Calculated properties

Task: estimate the rev-vdW-DF2 result for the CHCHCCH adsorbate on Ru(10-15) (remark: this method missed its lab check).
Answer: E<sub>f</sub> (vs. CH<sub>4</sub>(g), H<sub>2</sub>(g)) 3.16 eV